When β-Ga2O3:Br (C2/m) with [Br] = 1.6×10²¹ cm⁻³ (2.78% of the O sites) (periodic array of neutral dopants, site beside 3 Ga (1 of them tetrahedral), at the undoped r2SCAN lattice, no spin-orbit coupling) is calculated with HSE06 on r²SCAN geometries (remark: this method missed its lab check; forms that distort the whole host were lower), the a-axis optical mass m*_opt (undoped host, rigid bands, same electron concentration) is 0.482 m_0, the optical (conductivity) effective mass of electrons in the b direction (undoped host, RBA, same carrier density) is 0.460 m_0 and the rigid-band optical effective mass of the undoped host along c* at the same electron density is 0.457 m_0.